First-principles data

formula	space group	system	functional	remark	result
Au2N2C2SO	Pm, No. 6	(001) biaxial strain, ε = +2%	rVV10	without LO-TO splitting	top zone-centre optical mode 2160 cm^-1
Mo3Rh2Pt	P4/mmm, No. 123	-	r²SCAN	doubtful	unscreened plasma frequency along c 5.035 eV